Simulation summary

We ran r2SCAN on HSE06 geometries on the P–O complex (P_C–O_i) in 4H-silicon carbide (4H polytype, charge 0, spin 1/2, on the quasi-cubic site of C, about C1 symmetry, nucleus: C with 4 Si at 1.84 to 1.89 Å, 1.87 Å from the atom with the most spin) (remark: this charge is never the stable one; probably depends on the cell's size; sensitive to the k-mesh; rough, as it's sensitive to the k-mesh; in a test radical the isotropic part was over 25% off the all-electron value) and found that its carbon-13 contact hyperfine coupling is 58.4 MHz and its dipolar part of the ¹³C hyperfine interaction, (A∥ − A_iso)/2 is 0.82 MHz. When a substitutional Li dopant (LiC) in diamond (carbon) (charge -1, spin 1, about Cs symmetry, nucleus: C with 4 C at 1.53 to 1.55 Å, 2.38 Å from the atom with the most spin, mean of 4 alike) is calculated with PBEsol on HSE06 geometries, the carbon-13 contact hyperfine coupling is 12.2 MHz, the dipolar part of the ¹³C hyperfine interaction, (A∥ − A_iso)/2 is 2.24 MHz and the net spin within the atom's Voronoi cell is 0.033 electrons.